| formula | case | theory | remark | result |
|---|---|---|---|---|
| bare W(110) surface | reaction HfCl4 → HfCl3* + Cl* at a full inhibitor layer of phenol (bound by phenol → C6H5O* + ½ H2; 2.7 per nm²), 1.48 nm² supercell, gas pressure 10 Pa | transition-state theory on rev-vdW-DF2//r²SCAN+rVV10 | not checked against measurements; the product can fall back, so it assumes a further step that takes 1 s; with estimated vibrations | lg(r$_{net}$ / s⁻¹) per site, competing pathways excluded, T = 150 °C -1.3; lg(r$_{net}$ / s⁻¹) per site, competing pathways excluded, T = 250 °C -3.8; lg(r$_{net}$ / s⁻¹) per site, competing pathways excluded, T = 350 °C -5.4 |
| bare Ru(10$\bar{1}$0) surface | reaction Ru(EtCp)2 → C14H17Ru* + H* (by C-H scission; Ru(EtCp)2 = bis(ethylcyclopentadienyl)ruthenium), 0.92 nm² supercell, gas pressure 10 Pa | transition-state theory on rev-vdW-DF2//r²SCAN+rVV10 | this method missed its lab check on sticking probabilities; assumes that the H is carried off; crowded by its periodic images; its electronic state is in doubt; r2SCAN+rVV10's magnetism here may be an artefact; the adsorbed molecule has a nearly broken bond | lg(r$_{net}$ / s⁻¹) per site, competing pathways excluded, T = 150 °C 4.2; lg(r$_{net}$ / s⁻¹) per site, competing pathways excluded, T = 250 °C 4.1; lg(r$_{net}$ / s⁻¹) per site, competing pathways excluded, T = 350 °C 4.1; lg(r$_{net}$ / s⁻¹) per site, competing pathways excluded, T = 450 °C 4.1 |
| OH-terminated amorphous SiO$_2$ (4.1 OH nm⁻²) | reaction O-H* + Ru(EtCp)2 → O-Ru(EtCp)* + EtCpH (Ru(EtCp)2 = bis(ethylcyclopentadienyl)ruthenium) at a full inhibitor layer of bis(dimethylamino)dimethylsilane (bound by SiMe2(NMe2)2 + H* → SiC4H12N* + C2H7N; 2.1 per nm²), less one molecule per cell,, 1.45 nm² supercell, gas pressure 10 Pa | transition-state theory on r²SCAN+rVV10 | not checked against measurements; one patch of a glass that a learned potential made; the reference layer relaxed to a lower form; the slab has a lower form; with estimated vibrations | lg(r$_{net}$ / s⁻¹) per site, competing pathways excluded, T = 150 °C -21.1; lg(r$_{net}$ / s⁻¹) per site, competing pathways excluded, T = 250 °C -16.6; lg(r$_{net}$ / s⁻¹) per site, competing pathways excluded, T = 350 °C -14.2 |
| amorphous HfO$_2$ with no terminating surface groups | reaction Ru(EtCp)2 → Ru(EtCp)* + EtCp* (Ru(EtCp)2 = bis(ethylcyclopentadienyl)ruthenium), 1.19 nm² supercell, gas pressure 10 Pa | transition-state theory on rev-vdW-DF2//r²SCAN+rVV10 | this method missed its lab check on sticking probabilities; a lower path may exist; crowded by its periodic images; one patch of a glass that a learned potential made; the product can fall back, so it assumes a further step that takes 1 s | lg(r$_{net}$ / s⁻¹) per site, competing pathways excluded, T = 150 °C -15.8; lg(r$_{net}$ / s⁻¹) per site, competing pathways excluded, T = 250 °C -12.6; lg(r$_{net}$ / s⁻¹) per site, competing pathways excluded, T = 350 °C -11.2; lg(r$_{net}$ / s⁻¹) per site, competing pathways excluded, T = 450 °C -11.4 |
| clean TiN(100) | reaction [CH3S]* + Mo(CO)6 → [CH3S]Mo(CO)5* + CO at a full inhibitor layer of methanethiol (bound by MeSH → CH3S* + ½ H2; 6.2 per nm²), less one molecule per cell,, 1.78 nm² supercell, gas pressure 10 Pa | transition-state theory on optB88-vdW//r²SCAN+rVV10 | not checked against measurements; with estimated vibrations | lg(r$_{net}$ / s⁻¹) per site, competing pathways excluded, T = 150 °C -13.6; lg(r$_{net}$ / s⁻¹) per site, competing pathways excluded, T = 250 °C -11.4; lg(r$_{net}$ / s⁻¹) per site, competing pathways excluded, T = 350 °C -9.8 |
| bare Cu(111) | reaction HfCp(OMe)3 → Hf(C5H5)(OMe)2* + OMe* (HfCp(OMe)3 = (cyclopentadienyl)trimethoxohafnium) at a full inhibitor layer of aniline (bound by aniline → C6H6N* + ½ H2; 5.4 per nm²), less one molecule per cell,, 1.48 nm² cell, gas at 10 Pa | transition-state theory on r²SCAN+rVV10 | not checked against measurements; a structure isn't fully relaxed; from a constrained structure, not a true saddle; the final products' energy is unknown; with estimated vibrations | lg(r$_{net}$ / s⁻¹) per site, competing pathways excluded, T = 150 °C -30.8; lg(r$_{net}$ / s⁻¹) per site, competing pathways excluded, T = 250 °C -25.7; lg(r$_{net}$ / s⁻¹) per site, competing pathways excluded, T = 350 °C -22.2 |